Q: What does DFT (LDA) give for Pb-substituted perovskite SrTiO3 (2 Pb on Sr sites per 8 formula units) (one quasi-random cell, stress-free) (remark: not checked against measurements)?
A: The energy relative to 0.75 perovskite SrTiO3 + 0.25 perovskite PbTiO3 is 12.0 meV per formula unit.